DFT results

ordered NiGe₀.₅Si₀.₅(110) surface (space group Pmm2, #25) (9.1 Å slab) was studied in DFT (PBE), where its mean nearest-neighbour distance equals 2.347 angstrom, its film thickness measured between the outermost atomic centers equals 7.253 angstrom and its shortest interatomic contact equals 2.290 angstrom.
CGe₂Si(112̄0) surface (space group R3m, #160) (5.3 Å slab) was studied in DFT-LDA, where its mean nearest-neighbour distance equals 1.999 angstrom, its film thickness measured between the outermost atomic centers equals 4.533 angstrom and its shortest interatomic contact equals 1.519 angstrom.
A (110)-oriented slab of magnesium silicon nitride (MgSiN₂) (slab thickness of about 10 Å, indexed in the ordered cell, Mg atoms nearest the surface replaced with Ge) was studied in DFT (PBEsol), where its mean nearest-neighbour distance equals 1.792 angstrom, its thickness between the outermost atoms equals 8.760 angstrom and its first-neighbor distance from a substitutional site to the film's host atoms equals 1.933 angstrom.
The (110) surface of L10 FeNi (space group P4/mmm) (3.5 Å film) was studied in DFT (PBEsol), where its mean nearest-neighbour distance equals 2.395 angstrom, its film thickness measured between the outermost atomic centers equals 1.701 angstrom and its shortest interatomic contact equals 2.373 angstrom.
Within r2SCAN meta-GGA, Pd₄Se(001) surface (space group P4̄2₁c, #114) (11.3 Å slab) is found to have a mean nearest-neighbour distance of 2.457 angstrom, a film thickness measured between the outermost atomic centers of 9.857 angstrom and a shortest interatomic contact of 2.424 angstrom.
The (100) surface of Si2C (space group Imm2) (8.1 Å film) was studied in DFT (PBE), where its mean nearest-neighbour distance equals 1.950 angstrom, its film thickness measured between the outermost atomic centers equals 7.769 angstrom and its shortest interatomic contact equals 1.810 angstrom.
orthorhombic tungsten monophosphide(001) surface (9.3 Å slab) was studied in DFT (PBEsol), where its mean nearest-neighbour distance equals 2.437 angstrom, its film thickness measured between the outermost atomic centers equals 8.444 angstrom and its shortest interatomic contact equals 2.408 angstrom.
Within rVV10, a two-dimensional crystal of 3R-molybdenum(IV) telluride (space group R3m, #160) (1-layer-thick film) is found to have a mean nearest-neighbour distance of 2.763 angstrom, a thickness between the outermost atoms of 3.652 angstrom and an a-axis lattice constant of 3.591 angstrom.